Within r2SCAN, Hg5SSe3Te [Imm2] (remark: without LO-TO splitting) is found to have a highest phonon wavenumber at q = 0 (without LO–TO splitting) of 223 1/cm.

InPd3 [Pm-3m] ([001] axis strained by +2%, remaining dimensions unchanged) was studied in PET-OMAD-S (machine-learned potential) (remark: without LO-TO splitting), where its highest phonon wavenumber at q = 0 (without LO–TO splitting) equals 193 1/cm.